Calculated properties

crystal & symmetry & functional & atomic volume [Å^3/atom] \\
\hline
MnTa2Si4N9 & P3m1 & r²SCAN & 10.6 \\
Hf2NH & P-3m1, no. 164 & GGA-PBEsol & 11.4 \\
HfB2O5 & P1 & r²SCAN & 9.2 \\
BaMgZnSb2 & P3m1, no. 156 & r²SCAN & 30.8 \\
LiAlGe2As4 & I-4, no. 82 & r2SCAN+rVV10 & 22.5 \\
β-Hf2O(PO4)2 & - & r²SCAN & 13.0 \\
Sb2SiO5 & Cmc21 & r2SCAN+rVV10 & 13.3 \\
InTa(CN2)F4 & I-4m2, no. 119 & HSE & 24.0 \\
Sc4SbS2 & Cmcm & r²SCAN & 20.4 \\
Cs2PbSi & P-42c, no. 112 & HSE & 46.1 \\
K3Ba4AgHf4Ta4O24 & P-43m & r²SCAN & 13.6 \\
RuPdAl2 & P4/mmm, no. 123 & r²SCAN & 13.5 \\
half-Heusler FeZrTe & - & r2SCAN+rVV10 & 18.4 \\
Fe2Pd & I4/mmm, no. 139 & r²SCAN & 13.2 \\
TlBiO2 & P2/c, no. 13 & rev-vdW-DF2 & 20.8 \\
VWO4 & C2/m & r²SCAN & 10.6 \\
MgSe & P6_3/mmc, no. 194 & r2SCAN+rVV10 & 20.3 \\
TaWReBe & F-43m & r²SCAN & 14.6 \\
LiGa2SnSb & R3m, no. 160 & r2SCAN+rVV10 & 24.2 \\
Ca2GaON & P4/nmm, no. 129 & r²SCAN & 15.0 \\
ZrSi2O6 & P-31m & r²SCAN & 9.4 \\
PbSe4 & P2_1, no. 4 & r2SCAN+rVV10 & 28.3 \\
MnGa2Ge & P4_2/mnm, no. 136 & r²SCAN & 16.3 \\
ordered Ti5Ge2.5Si0.5 & I422, no. 97 & r²SCAN & 15.7 \\